Calculated properties

Formula, Case, Method, Remark, Result
clean TiN(100) surface, "reaction Ru(tmm)(CO)3 → Ru(tmm)(CO)2* + CO* (Ru(tmm)(CO)3 = tricarbonyl(trimethylenemethane)ruthenium) at a full inhibitor layer of butyltrihydroxysilane (bound by Si(nBu)(OH)3 → SiC4H11O3* + ½ H2; 5.6 per nm²), 1.78 nm² supercell, gas pressure 10 Pa", transition-state theory on optB88-vdW//r2SCAN+rVV10, "not checked against measurements; a surface atom is drawn up, over an unknown barrier; from a constrained structure, not a true saddle; its electronic state is in doubt; the final products' energy is unknown; with estimated vibrations", "log10 of the net rate per site in s⁻¹, ignoring competing reactions (150 °C) -116.8; log10 of the net rate per site in s⁻¹, ignoring competing reactions (250 °C) -94.9; log10 of the net rate per site in s⁻¹, ignoring competing reactions (350 °C) -80.0"
a-HfO2 with a surface OH coverage of 6.7 per nm², "reaction OH* + HexSH → C6H13S* + H2O (HexSH = hexanethiol), 1.19 nm² supercell, gas pressure 10 Pa", transition-state theory on optB88-vdW//r2SCAN+rVV10, "r2SCAN+rVV10 missed its lab check on sticking probabilities; a higher saddle may lie on the way; an approximate top, which may be no true saddle; one patch of a glass that a learned potential made", "log10 of the net rate per site in s⁻¹, ignoring competing reactions (150 °C) 4.3; log10 of the net rate per site in s⁻¹, ignoring competing reactions (250 °C) 4.3; log10 of the net rate per site in s⁻¹, ignoring competing reactions (350 °C) 4.2; log10 of the net rate per site in s⁻¹, ignoring competing reactions (450 °C) 3.9"
a-SiO2 with a surface OH coverage of 4.1 per nm², "reaction O-H* + HfCl4 → O-HfCl3* + HCl at a full inhibitor layer of acetic acid (bound by AcOH + OH* → C2H3O2* + H2O; 3.4 per nm²), less one molecule per cell,, 1.45 nm² supercell, gas pressure 10 Pa", transition-state theory on HSE06-D3(BJ)//r2SCAN+rVV10, not checked against measurements; one patch of a glass that a learned potential made; the slab has a lower form; with estimated vibrations, "log10 of the net rate per site in s⁻¹, ignoring competing reactions (150 °C) 3.7; log10 of the net rate per site in s⁻¹, ignoring competing reactions (250 °C) 3.7; log10 of the net rate per site in s⁻¹, ignoring competing reactions (350 °C) 3.1"
clean Ru(0001) surface, "reaction SiMe3Cl → C3H8ClSi* + H* (by C-H scission; SiMe3Cl = chlorotrimethylsilane), 1.01 nm² supercell, gas pressure 10 Pa", transition-state theory on rev-vdW-DF2//r2SCAN+rVV10, this method missed its lab check on sticking probabilities; assumes that the H is carried off, "log10 of the net rate per site in s⁻¹, ignoring competing reactions (150 °C) 2.6; log10 of the net rate per site in s⁻¹, ignoring competing reactions (250 °C) 2.2; log10 of the net rate per site in s⁻¹, ignoring competing reactions (350 °C) 1.9; log10 of the net rate per site in s⁻¹, ignoring competing reactions (450 °C) 1.8"
clean W(110) surface, "reaction HfI4 → HfI3* + I* at a full inhibitor layer of pyridine (bound by pyridine → C5H4N* + ½ H2; 4.7 per nm²), less one molecule per cell,, 1.48 nm² supercell, gas pressure 10 Pa", transition-state theory on rev-vdW-DF2//r2SCAN+rVV10, "not checked against measurements; from a constrained structure, not a true saddle; the inhibitors move aside, over an unknown barrier; the rate leaves out the wait in a deeper state, so may be far too fast; the top may be a constrained point on the way into the layer; with estimated vibrations", "log10 of the net rate per site in s⁻¹, ignoring competing reactions (150 °C) 4.0; log10 of the net rate per site in s⁻¹, ignoring competing reactions (250 °C) 3.7; log10 of the net rate per site in s⁻¹, ignoring competing reactions (350 °C) 3.0"
"β-Si3N4(0001) surface with OH and NH densities of 6.0 and 6.0 nm⁻², respectively", "reaction O-H* + Ru(EtCp)2 → O-Ru(EtCp)* + EtCpH (Ru(EtCp)2 = bis(ethylcyclopentadienyl)ruthenium) at a full inhibitor layer of bis(dimethylamino)dimethylsilane (bound by SiMe2(NMe2)2 + H* → SiC4H12N* + C2H7N; 2.0 per nm²), 1.50 nm² supercell, gas pressure 10 Pa", transition-state theory on rev-vdW-DF2//r2SCAN+rVV10, "not checked against measurements; from a constrained structure, not a true saddle; the final products' energy is unknown; the slab has a lower form; with estimated vibrations", "log10 of the net rate per site in s⁻¹, ignoring competing reactions (150 °C) -45.9; log10 of the net rate per site in s⁻¹, ignoring competing reactions (250 °C) -37.3; log10 of the net rate per site in s⁻¹, ignoring competing reactions (350 °C) -31.5"
a-Al2O3 with a surface OH coverage of 7.2 per nm², "reaction MoCl5 → MoCl4* + Cl* at a full inhibitor layer of HCOOH (bound by HCOOH + OH* → CHO2* + H2O; 4.5 per nm²), less one molecule per cell,, 1.11 nm² supercell, gas pressure 10 Pa", transition-state theory on HSE06-D3(BJ)//r2SCAN+rVV10, "not checked against measurements; from a constrained structure, not a true saddle; one patch of a glass that a learned potential made; the product can fall back, so it assumes a further step that takes 1 s; the slab has a lower form; with estimated vibrations", "log10 of the net rate per site in s⁻¹, ignoring competing reactions (250 °C) -19.6; log10 of the net rate per site in s⁻¹, ignoring competing reactions (400 °C) -16.8; log10 of the net rate per site in s⁻¹, ignoring competing reactions (550 °C) -16.2"
"Si(100)-(2×1), with one H on each dimer atom", "reaction Si-H* + Mo(PhEt)2 → Si-Mo(PhEt)(PhEt·H)* (Mo(PhEt)2 = bis(ethylbenzene)molybdenum), 1.18 nm² cell, gas at 10 Pa", transition-state theory on optB88-vdW//r2SCAN+rVV10, "r2SCAN+rVV10 missed its lab check on sticking probabilities; a lower path may exist; a structure isn't fully relaxed; an electron probably moves on adsorption; crowded by its periodic images; the product can fall back, so it assumes a further step that takes 1 s; the saddle may be that of another motion", "log10 of the net rate per site in s⁻¹, ignoring competing reactions (150 °C) -15.1; log10 of the net rate per site in s⁻¹, ignoring competing reactions (250 °C) -15.1; log10 of the net rate per site in s⁻¹, ignoring competing reactions (350 °C) -15.0; log10 of the net rate per site in s⁻¹, ignoring competing reactions (450 °C) -15.0"
a-Ta2O5 with a surface OH coverage of 4.7 per nm², "reaction [C2H3O2]* + MoCl5 → Cl* + [C2H3O2]MoCl4* at a full inhibitor layer of acetic acid (bound by AcOH + OH* → C2H3O2* + H2O; 3.9 per nm²), less one molecule per cell,, 1.27 nm² supercell, gas pressure 10 Pa", transition-state theory on r2SCAN+rVV10, "not checked against measurements; a higher saddle may lie on the way; an unconfirmed saddle; in the adsorbed product the ligand only bridges to the surface; one patch of a glass that a learned potential made; other bonds change too; the product can fall back, so it assumes a further step that takes 1 s; the slab has a lower form; with estimated vibrations", "log10 of the net rate per site in s⁻¹, ignoring competing reactions (250 °C) -3.2; log10 of the net rate per site in s⁻¹, ignoring competing reactions (400 °C) -2.9; log10 of the net rate per site in s⁻¹, ignoring competing reactions (550 °C) -4.6"
bare Cu(111), "reaction RuO4 → RuO4* (between the inhibitors) at a full inhibitor layer of butylamine (bound by BuNH2 → C4H10N* + ½ H2; 6.1 per nm²), 1.48 nm² cell, gas at 10 Pa", transition-state theory on rev-vdW-DF2//r2SCAN+rVV10, "not checked against measurements; from a constrained structure, not a true saddle; the adsorbed precursor is ionized, so this holds only at about one per cell; the top may be a constrained point on the way into the layer; with estimated vibrations", "log10 of the net rate per site in s⁻¹, ignoring competing reactions (150 °C) -13.3; log10 of the net rate per site in s⁻¹, ignoring competing reactions (250 °C) -10.6; log10 of the net rate per site in s⁻¹, ignoring competing reactions (350 °C) -8.8"